{"formula": "Ca2LuSbO6 (11-20) surface", "sg": "R-3", "case": "5.7 Å film", "xc": "HSE06", "EA [eV]": 2.54}
{"formula": "PtSn2Nb2S10", "sg": "Cm", "case": "sheet, 2 layers", "xc": "LDA", "EA [eV]": 5.97}
{"formula": "MgAg2TiS4 (100) surface", "sg": "I-4", "case": "5.6 Å film", "xc": "HSE06", "EA [eV]": 3.63}
{"formula": "Ga2TeS", "sg": "P63mc", "case": "sheet, 2 layers", "xc": "SCAN+rVV10", "remark": "doubtful", "EA [eV]": 3.76}
{"formula": "CdHg4Se2Te3", "sg": "I-4m2", "case": "(100) surface, 9.0 Å film", "xc": "rMS-RPBEl", "EA [eV]": 4.33}
{"formula": "KHBr2", "sg": "I4/mcm", "case": "(100) surface, 10.9 Å film", "xc": "HSE06", "EA [eV]": 1.80}
{"formula": "MgSnBi2 (110) surface", "sg": "I-42d", "case": "9.5 Å film", "xc": "HSE06", "EA [eV]": 4.03}
{"formula": "FrCrSe2", "case": "(11-20) film, about 8 Å thick (on the ordered crystal's own axes), with Na for the outermost Fr", "xc": "PBEsol", "EA [eV]": 3.79}
{"formula": "Li2CaI4", "sg": "C2/m", "case": "(110) surface, 13.0 Å film", "xc": "LAK", "EA [eV]": 2.42}
{"formula": "KNaCd2Sb2 (11-20) surface", "sg": "P-3m1", "case": "9.6 Å film", "xc": "r2SCAN+rVV10", "EA [eV]": 3.04}
{"formula": "ZrTiSnS6", "case": "substitutional Br on the S site (site 1 of 2) in a sheet, 1 in 24", "xc": "HSEsol", "EA [eV]": 5.70}
{"formula": "Sc2Se3", "sg": "P-3m1", "case": "sheet, 1 layer", "xc": "HSE06+D3", "EA [eV]": 4.63}
{"formula": "VBiO3 (100) surface", "sg": "Pnma", "case": "5.6 Å film", "xc": "r2SCAN+rVV10", "EA [eV]": 3.63}
{"formula": "CdZn4Te5 (100) surface", "sg": "I-4", "case": "9.7 Å film", "xc": "r2SCAN", "EA [eV]": 3.70}
{"formula": "roterbärite (CuPdBiSe3)", "case": "(010) slab, 7.9 Å film", "xc": "HSE12", "EA [eV]": 4.69}
{"formula": "Mo2SSeTe2", "sg": "C2/m", "case": "sheet, 2 layers", "xc": "HSE06+D3", "EA [eV]": 3.26}
{"formula": "TlOCl", "case": "substitutional Br on the Cl site in a sheet, 1 in 8", "xc": "r2SCAN", "remark": "doubtful", "EA [eV]": 6.31}
{"formula": "Sr2N2Cl", "sg": "C2/c", "case": "(010) surface, 8.1 Å film", "xc": "vdW-DF3-opt2", "EA [eV]": 2.13}
{"formula": "CsYbI3 (001) surface", "sg": "Pnma", "case": "12.5 Å film", "xc": "HSE06", "remark": "4f levels left out", "EA [eV]": 2.23}
{"formula": "HfSnS3Se (110) surface", "sg": "Imm2", "case": "15.6 Å film", "xc": "TASK", "EA [eV]": 5.04}
{"formula": "RhTeBr", "sg": "C2/m", "case": "sheet, 1 layer", "xc": "rVV10", "EA [eV]": 4.56}
{"formula": "Cd2Hg3S2Te3 (11-20) surface", "sg": "R3m", "case": "8.8 Å film", "xc": "r2SCAN", "EA [eV]": 4.22}
{"formula": "W2S3Te", "case": "sheet", "xc": "r2SCAN+D3(BJ)", "remark": "doubtful", "EA [eV]": 4.31}
{"formula": "YSeF (100) surface", "sg": "P4/nmm", "case": "11.5 Å film", "xc": "PBEsol", "EA [eV]": 3.78}